{"compound": "tetragonal SrAuCuGe2", "space_group": "I-4m2, no. 119", "system": "+1.5% biaxial strain in the (001) plane", "method": "DFT (PBEsol)", "lattice constant a [Å]": 4.404, "lattice constant c [Å]": 10.23, "density [g/cm³]": 8.256, "mean distance to the nearest neighbour [Å]": 2.705, "shortest distance from Sr to its first shell of neighbours [Å]": 3.361, "longest distance from Sr to its first shell of neighbours [Å]": 3.375}
{"compound": "2H delafossite silver aluminium oxide", "system": "+1.5% biaxial strain in the (11-20) plane", "method": "DFT (PBEsol)", "static permittivity": 11}
{"compound": "SnGeAs2", "space_group": "I-42d", "method": "HISS", "remark": "doubtful: it relaxed to a cell whose proportions differ from the given one's by over 8%", "volume [Å³/atom]": 25}
{"compound": "IrNi2GaB", "space_group": "P4/mmm", "method": "optB86b-vdW", "volume [Å³/atom]": 12}
{"compound": "rhombohedral La2TiTe", "space_group": "R-3m, no. 166", "system": "on the lattice of La2IrTe", "method": "DFT-LDA", "density of states within about 0.2 eV of the Fermi level [states/eV per atom]": 1.602, "mean Fermi velocity [10⁵ m/s]": 2.188, "spin polarisation near the Fermi level [%]": 36.50, "largest spin moment on one atom [μB]": 0.996}
{"compound": "cubic RbBaP", "space_group": "F-43m, no. 216", "method": "DFT (PBEsol)", "remark": "doubtful", "static permittivity": 11}
{"compound": "rhombohedral Sr4N2HCl", "space_group": "R-3m, no. 166", "method": "r2SCAN+D3(BJ)-ATM", "energy of formation [eV/atom]": -1.3}
{"compound": "tetragonal Ag2CoBr4", "space_group": "I-42m, no. 121", "method": "HSE06 hybrid DFT", "volume [Å³/atom]": 33}